Ca3Ga2P4 in Pnnm, at 600 kelvin; DFT-r2SCAN; median velocity of phonons carrying heat along the best-conducting direction: 2.6 km s⁻¹; median τph (heat carriers, highest-κ direction): 4.0 ps
RbBa2BiO5 in Immm; DFT-r2SCAN; vibrational Helmholtz energy A_vib at 50 K: 42 meV atom⁻¹; vibrational Helmholtz energy A_vib at 100 K: 38 meV atom⁻¹; vibrational Helmholtz energy A_vib at 200 K: 20 meV atom⁻¹; vibrational Helmholtz energy A_vib at 298 K: -7 meV atom⁻¹; vibrational Helmholtz energy A_vib at 600 K: -131 meV atom⁻¹; vibrational Helmholtz energy A_vib at 1000 K: -354 meV atom⁻¹